Calculated properties

[PBE+rVV10L] Sr3CdIn2Al6Sb3 (space group P31m): density of states within about 0.4 eV of the Fermi level = 0.317 states/eV per atom
[PBE] ordered TiGe0.5Si1.5 (space group C2221): density of states within about 0.4 eV of the Fermi level = 0.353 states/eV per atom
[PBEsol] Hf4CN3 (space group C2/m), Zr-for-Hf substitution (next to 1 C and 5 N), 12.5% Zr doping: density of states within about 0.4 eV of the Fermi level = 0.266 states/eV per atom
[PBE] CuInSn2O6 (space group R3), neutral Cu vacancy, cell size N_atoms = 40: density of states within about 0.4 eV of the Fermi level = 0.199 states/eV per atom
[PBEsol] ordered Sn0.3Si0.7 (space group R3m): density of states within about 0.4 eV of the Fermi level = 0.083 states/eV per atom
[r2SCAN+D3(BJ)] 2Ha-tantalum diselenide, neutral O in an interstitial position, cell size N_atoms = 24: density of states within about 0.4 eV of the Fermi level = 0.405 states/eV per atom
[revPBE] WReO6 (space group Pmma), As-for-O substitution (site 1 of 5), 4.17% As doping: density of states within about 0.4 eV of the Fermi level = 0.212 states/eV per atom
[PBE] La2HgCuSb4 (space group P-4m2) (remark: doubtful): density of states within about 0.4 eV of the Fermi level = 0.254 states/eV per atom
[PBEsol] Nb2MoSi6 (space group C222), Ta-for-Nb substitution, 25% Ta doping: density of states within about 0.4 eV of the Fermi level = 0.311 states/eV per atom
[r²SCAN] Ag10Cu2Sn3Sb (space group Pm), neutral Ag vacancy (site 7 of 10), cell size N_atoms = 32: density of states within about 0.4 eV of the Fermi level = 0.280 states/eV per atom
[PBE] SnSi7Ge3C5 (space group Cm): density of states within about 0.4 eV of the Fermi level = 0.138 states/eV per atom
[PBEsol] TiTaAlC (space group P-3m1), neutral C vacancy (next to 6 Ta), cell size N_atoms = 32: density of states within about 0.4 eV of the Fermi level = 0.415 states/eV per atom
[r²SCAN] ScNi2 (space group Fd-3m), Lu substituting for Sc, 1 in 8: density of states within about 0.4 eV of the Fermi level = 0.776 states/eV per atom
[PBE] Sr3Mg3N4 (space group P2/m), neutral H interstitial, 30-atom cell: density of states within about 0.4 eV of the Fermi level = 0.090 states/eV per atom
[LDA] NbRu2Al (space group P4/mmm), neutral Ru vacancy, cell size N_atoms = 32: density of states within about 0.4 eV of the Fermi level = 0.379 states/eV per atom
[PBE] ordered NbMoS0.5Se3.5 (space group P3m1): density of states within about 0.4 eV of the Fermi level = 0.381 states/eV per atom